DFT results

TiNbRh5Cu2Al5 [P4mm] | optB88-vdW | density of states within about 0.4 eV of the Fermi level 0.470 states/eV per atom
ScAlO3 (11-20) surface [R3c], 5.1 Å slab | r2SCAN | electron affinity 2.59 eV
D023 ZrAl3 [I4/mmm], (100) surface, 4.0 Å film | PBE | surface energy 1.69 J/m2
Pb4Hf3ZrS12 [Pm] | PET-OMAD-S+D3(BJ) (machine-learned potential) | volume 21.3 Å³/atom